Calculations on the reaction O-H* + Mo(PhEt)2 → O-Mo(PhEt)(PhEt·H)* (Mo(PhEt)2 = bis(ethylbenzene)molybdenum) at a full inhibitor layer of trimethoxy(propyl)silane (bound by Si(nPr)(OMe)3 + H* → SiC5H13O2* + CH4O; 2.8 per nm²) on non-crystalline SiO2 with 4.1 surface OH groups per square nanometer (surface cell area 1.45 nm²) with r²SCAN+rVV10 (remark: an unconfirmed saddle; one patch of a glass that a learned potential made; the slab has a lower form) yield a Bader net atomic charge of the reacting O at the saddle point of -1.44 e, a Bader net atomic charge of the reacting H at the saddle point of 0.11 e, a Bader net atomic charge of the reacting Mo at the saddle point of 1.22 e and a Bader net atomic charge of the reacting C at the saddle point of -0.07 e.